Simulation summary

With rev-vdW-DF2, we obtain for AuGaS2 (space group Ibam) a formation energy of -0.53 eV per atom.
Calculations on LaLu3Ni4Sn2 (space group Amm2) with r²SCAN yield a formation energy of -0.56 eV per atom.
With PBEsol, we obtain for HfZr2O (space group C2) a formation energy of -1.48 eV per atom.
With PET-OMat-S (machine-learned potential), we obtain for ordered Ta0.5Nb0.5WCo3Ni3 (space group Imm2) a formation energy of -0.17 eV per atom.
Calculations on YScPd (space group Pnma) with MS1 (remark: doubtful: it includes the strain energy of another functional's geometry) yield a formation energy of -0.70 eV per atom.
Calculations on TiPdSi (space group P-62m) with LAK (remark: doubtful: it includes the strain energy of another functional's geometry) yield a formation energy of -0.70 eV per atom.
Calculations on barium fluorosilicate (BaSiF6) (space group Fm-3m) with PBEsol yield a formation energy of -3.53 eV per atom. Experimentally, BaSiF6 (R-3m) has a formation enthalpy of -677.42 kcal/mol, or -3.672 eV/atom.
With MACE-MPA-0 (machine-learned potential), we obtain for RuCo4Rh4 (space group Cm) a formation energy of 0.09 eV per atom.
With r2SCAN+rVV10, we obtain for Mg9Si5 (space group P63/m) a formation energy of -0.13 eV per atom.
Calculations on KRhTe2 (space group R3m) with HSE06 (remark: doubtful: it includes the strain energy of another functional's geometry) yield a formation energy of -0.83 eV per atom.
Calculations on ZnBi2O4 (space group C2/m) with SevenNet-l3i5 (machine-learned potential) yield a formation energy of -1.22 eV per atom.
With mBEEF, we obtain for NiAg8In5 (space group Amm2) (remark: doubtful: it includes the strain energy of another functional's geometry) a formation energy of -0.02 eV per atom.